Calculated properties

Q: What does hybrid DFT (HSE06) give for Be on Si's site next to Ga on Si's site in 4H-SiC [P63mc] (4H polytype, charge 0, spin 1/2, on the hexagonal site of Si and the hexagonal site of Si, about C1 symmetry) (remark: not fully relaxed; probably depends on the cell's size)?
A: The net spin on all the Be atoms is 0.03 electrons, the net spin on all the C atoms is 0.95 electrons, the net spin on all the Ga atoms is 0.00 electrons and the net spin on all the Si atoms is 0.02 electrons.